[DFT-r2SCAN] hafnium zirconate (HfZrO4) (space group Pc, #7), Al(Zr)-H(i) associate, N↑ − N↓ equivalent to 1 μB at q = +1 and 0 μB at q = 0 (remark: the same atoms are lower as another defect; one charge would lose its carrier to a band; the host also self-traps holes; such energies were too low in their lab check): vertical photoionization energy (hole release from charge +1) = 1.27 eV
[DFT-r2SCAN] monoclinic zirconium oxide, As(O) center, at the O site with 3 Zr neighbors (average distance 2.09 Å), spin moment 0 μB in the +1 charge state and 1 μB in the 0 charge state, with the +1 charge state in a metastable structure (remark: it has rearranged away from the named sites; a lower electronic state was found; one charge is never the lowest (negative U); such energies were too low in their lab check): vertical photoionization energy (electron release from charge 0) = 2.91 eV
[DFT-HSE06] quartz (silicon dioxide) (space group P3221, #154), P(Si)-H(i) associate, overall spin moment 1 μB when the defect charge is -1, 0 μB when it is -2, metastable arrangement when it is -2 (remark: one charge is never the lowest (negative U); a lower electronic state was found; the pair isn't bound at some charges; such energies were too low in their lab check): vertical photoionization energy (electron release from charge -2) = 2.87 eV, vertical emission energy if radiative (hole capture at charge -2) = 4.95 eV
[HISS] monoclinic gallia, Al(Ga)-V(O) associate, mean bond lengths 2.00 Å to the 6 O neighbours of the Ga site and 2.01 Å to the 4 Ga neighbours of the O site, net magnetization 0 μB at charge +2 and 1 μB at charge +1, metastable configuration of charge +1 (remark: one charge is never the lowest (negative U); it has rearranged away from the named sites; the pair isn't bound at some charges; such values missed their lab check): vertical photoionization energy (electron release from charge +1) = 1.94 eV
[HISS] monoclinic hafnium dioxide, Sc(Hf)-V(O) associate, O site with 3 Hf ligands, mean bond length 2.08 Å, net spin moment 1 μB when the charge is +2 and 0 μB when it is +1 (remark: the host also self-traps holes; such values missed their lab check): vertical photoionization energy (hole release from charge +2) = 2.35 eV
[DFT-r2SCAN] rutile titania (space group P42/mnm, #136), Pd(Ti) center, N↑ − N↓ equivalent to 1 μB at q = -1 and 2 μB at q = -2 (remark: a lower electronic state was found; depends on the cell's size; such energies were too low in their lab check): vertical photoionization energy (electron release from charge -2) = 1.65 eV
[DFT-HSE06] hexagonal La2O3 (space group P-3m1), C on La's site, net spin 0 μB at charge +1 and 1 μB at charge 0 (remark: one charge is never the lowest (negative U); such energies were too low in their lab check): vertical photoionization energy (electron release from charge 0) = 1.61 eV
[DD-r2SCAN] wurtzite AlN (space group P63mc), Si on Al's site next to a vacancy of N, net spin 1 μB at charge -1 and 0 μB at charge -2, in a metastable form at charge -2 (remark: one charge is never the lowest (negative U); a lower electronic state was found; such values missed their lab check): vertical photoionization energy (electron release from charge -2) = 1.40 eV, vertical emission energy if radiative (hole capture at charge -2) = 5.25 eV
[HISS] corundum (aluminium oxide), In(Al) center, N↑ − N↓ equivalent to 0 μB at q = 0 and 1 μB at q = -1 (remark: one charge is never the lowest (negative U); such values missed their lab check): vertical photoionization energy (electron release from charge -1) = 2.86 eV, vertical emission energy if radiative (hole capture at charge -1) = 6.59 eV
[DFT-r2SCAN] 4H-SiC (space group P63mc), N on C's site next to O on C's site, on the hexagonal site of C and the quasi-cubic site of C, net spin 1 μB at charge 0 and 0 μB at charge -1, in a metastable form at charge -1 (remark: one charge is never the lowest (negative U); one charge would lose its carrier to a band; such energies were too low in their lab check): vertical photoionization energy (electron release from charge -1) = 0.82 eV, vertical emission energy if radiative (hole capture at charge -1) = 1.79 eV
[DFT-HSE06] wurtzite GaN (space group P63mc), P on N's site next to a vacancy of N, net spin 1 μB at charge 0 and 0 μB at charge -1 (remark: such energies were too low in their lab check): vertical photoionization energy (electron release from charge -1) = 1.07 eV, vertical emission energy if radiative (hole capture at charge -1) = 2.14 eV
[DFT-r2SCAN] bixbyite indium sesquioxide (space group Ia-3, #206), N(O)-V(In) associate, at the In site with 6 O neighbors (average distance 2.19 Å), spin moment 1 μB in the +1 charge state and 2 μB in the 0 charge state, with the +1 charge state in a metastable structure (remark: one charge is never the lowest (negative U); such energies were too low in their lab check): vertical photoionization energy (electron release from charge 0) = 1.54 eV
[DD-r2SCAN] zinc(II) oxide (ZnO), C(O) center, N↑ − N↓ equivalent to 2 μB at q = 0 and 1 μB at q = -1 (remark: such values missed their lab check): vertical photoionization energy (electron release from charge -1) = 1.43 eV, vertical emission energy if radiative (hole capture at charge -1) = 1.92 eV
[DD-r2SCAN] cubic boron nitride, B(i) center, N↑ − N↓ equivalent to 0 μB at q = +3 and 1 μB at q = +2 (remark: one charge is never the lowest (negative U); such values missed their lab check): vertical photoionization energy (electron release from charge +2) = 5.52 eV, vertical emission energy if radiative (hole capture at charge +2) = 1.16 eV
[DFT-r2SCAN] rutile SnO2 (space group P42/mnm), Tc on Sn's site, net spin 2 μB at charge +1 and 3 μB at charge 0 (remark: such energies were too low in their lab check): vertical photoionization energy (electron release from charge 0) = 1.53 eV, vertical emission energy if radiative (hole capture at charge 0) = 0.25 eV, vertical photoionization energy (hole release from charge +1) = 1.73 eV